DFT results

r2SCAN meta-GGA gives the (11-20) surface of InBi [P63/mmc] (6.5 Å film) a density of states within about 0.4 eV of the Fermi energy of 0.550 states/eV per atom.
DFT-LDA gives ordered NiGe₀.₁₂₅Si₀.₈₇₅ [Cm] a density of states within about 0.4 eV of the Fermi energy of 0.294 states/eV per atom.
DFT (PBEsol) predicts that Ge substituting for Si (next to 4 Pd, 4 Si and 3 Ti) in TiPdSi2 [Pmn21] (1 in 16) has a density of states within about 0.4 eV of the Fermi energy of 0.458 states/eV per atom.
DFT (PBEsol) predicts that O(C) in HfC (hafnium carbide) [I4/mmm] (1-in-16 doping, with +0.5% equibiaxial strain parallel to (001)) has a density of states within about 0.4 eV of the Fermi energy of 0.168 states/eV per atom.
DFT-LDA predicts that Sn(Al) in NiAl intermetallic [R3̄m] (substituted fraction x = 1/16) has a density of states within about 0.4 eV of the Fermi energy of 0.489 states/eV per atom.
r2SCAN meta-GGA predicts that neutral Vac(Si) in Co₂ZrSi₂ (cobalt zirconium silicide) [Fmmm] (25-atom supercell, -1% in-plane biaxial strain, (110)-oriented in the ordered crystal's frame) has a density of states within about 0.4 eV of the Fermi energy of 0.626 states/eV per atom.
DFT-LDA predicts that Te(S) in lautite (CuAsS) [Pnma] (substituted fraction x = 1/8) has a density of states within about 0.4 eV of the Fermi energy of 0.123 states/eV per atom.
DFT (PBEsol) gives neutral Tiᵢ in TiMoC (titanium molybdenum carbide) [P3m1] (calculated in a cell of 27 atoms) a density of states within about 0.4 eV of the Fermi energy of 0.519 states/eV per atom.
DFT-LDA gives a neutral Bi vacancy (6-fold site) in Rb2Bi3 [Fmmm] (30-atom cell) a density of states within about 0.4 eV of the Fermi energy of 0.496 states/eV per atom.
DFT (PBE) predicts that Sb(Si) (4-fold site) in ZrNiGeSi [Pm] (12.5% Sb-doped) has a density of states within about 0.4 eV of the Fermi energy of 0.524 states/eV per atom.
revPBE predicts that a neutral Hf vacancy in HfPd2 [I4/mmm] (under +2.4% of biaxial strain in the (001) plane, 27-atom cell) has a density of states within about 0.4 eV of the Fermi energy of 0.610 states/eV per atom.
DFT (PBE) predicts that Ge substituting for Si (next to 2 Co and 2 Ni) in CoNi2Si6 [Immm] (8.33% Ge) has a density of states within about 0.4 eV of the Fermi energy of 0.210 states/eV per atom.
DFT (PBE) gives Ge₆Si₅C [P3m1] a density of states within about 0.4 eV of the Fermi energy of 0.076 states/eV per atom.
WC gives Co(Fe) in full-Heusler TiFe₂Sn (12.5% Co-doped) a density of states within about 0.4 eV of the Fermi energy of 0.519 states/eV per atom, a net μ_spin per cell of 0.010 μB and a largest local magnetic moment (spin contribution) of 0.008 μB.
LAK gives TiCuAl₄ intermetallic [I4̄m2] a density of states within about 0.4 eV of the Fermi energy of 0.390 states/eV per atom.
DFT (PBE) predicts that neutral Vac(Mg) in Mg₂Mn₂N (magnesium manganese nitride) [P4/mmm] (calculated in a cell of 30 atoms) (remark: not the ground state; doubtful) has a density of states within about 0.4 eV of the Fermi energy of 0.680 states/eV per atom, a spin polarization around the Fermi energy of -15.94 %, a net μ_spin per cell of 19.04 μB and a largest local magnetic moment (spin contribution) of 3.739 μB.
r²SCAN+D4 gives AgTe₃ (silver telluride) [Im3̄m] (remark: doubtful) a density of states within about 0.4 eV of the Fermi energy of 0.478 states/eV per atom.
r2SCAN meta-GGA predicts that Cd(Al) in B2 RuAl (substituted fraction x = 1/16) has a density of states within about 0.4 eV of the Fermi energy of 0.779 states/eV per atom.
optB86b-vdW gives Re(W) in ordered W₀.₅Mo₀.₅GeSi [P4mm] (substituted fraction x = 1/4) a density of states within about 0.4 eV of the Fermi energy of 0.192 states/eV per atom.
DFT (PBE) gives H(N) (site 1 of 3) in Ta₂W₃C₂N₃ [P3m1] (11.1% H-doped) a density of states within about 0.4 eV of the Fermi energy of 0.254 states/eV per atom.
DFT (PBEsol) gives C(B) in hexagonal NbB₂ (25% C-doped, under +1.2% (0001) epitaxial strain) a density of states within about 0.4 eV of the Fermi energy of 0.401 states/eV per atom.
optB86b-vdW gives neutral Vac(Pt) (site 1 of 3) in ZrPt₃Si₄ (zirconium platinum silicide) [Pm] (calculated in a cell of 32 atoms) a density of states within about 0.4 eV of the Fermi energy of 0.389 states/eV per atom.
r²SCAN+rVV10 gives neutral Sn(Pt) in SnPtTe₄ (tin platinum telluride) [P2/m] (calculated in a cell of 24 atoms) a density of states within about 0.4 eV of the Fermi energy of 0.392 states/eV per atom.
DFT (PBEsol) predicts that O(N) in MoN (molybdenum nitride) [P6₃/mmc] (substituted fraction x = 1/16) has a density of states within about 0.4 eV of the Fermi energy of 0.456 states/eV per atom.
DFT (PBEsol) gives a neutral Co vacancy in Co2FeSi [Fm-3m] (32-atom cell) (remark: doubtful) a density of states within about 0.4 eV of the Fermi energy of 0.736 states/eV per atom and a spin polarization around the Fermi energy of -45.07 %.
DFT (PBE) gives YNi₂B₂C [I4/mmm] a density of states within about 0.4 eV of the Fermi energy of 0.411 states/eV per atom.
PBE+D3(BJ) predicts that As substituting for S (next to 1 Mo and 2 Ti) in TiMo2TaS8 [Pmm2] (1 in 32) has a density of states within about 0.4 eV of the Fermi energy of 0.507 states/eV per atom.
DFT (PBE) predicts that neutral Ge(Pb) in PbSi₂Ge₃ [P3m1] (calculated in a cell of 24 atoms) has a density of states within about 0.4 eV of the Fermi energy of 0.144 states/eV per atom.
DFT-LDA predicts that As(S) in Na₄CaCS [P6̄m2] (substituted fraction x = 1/4) has a density of states within about 0.4 eV of the Fermi energy of 0.235 states/eV per atom.
DFT (PBEsol) gives Sn₂FeTaO₆ (tin iron tantalum oxide) [Fm3̄m] (remark: not the ground state) a density of states within about 0.4 eV of the Fermi energy of 0.186 states/eV per atom, a spin polarization around the Fermi energy of -6.13 % and a largest local magnetic moment (spin contribution) of 3.947 μB.
r2SCAN meta-GGA gives Cu₅Al intermetallic [P2/m] a density of states within about 0.4 eV of the Fermi energy of 0.298 states/eV per atom.
r²SCAN+rVV10 gives NbMoSe₄ (niobium molybdenum selenide) [P6̄m2] (remark: doubtful) a density of states within about 0.4 eV of the Fermi energy of 0.369 states/eV per atom.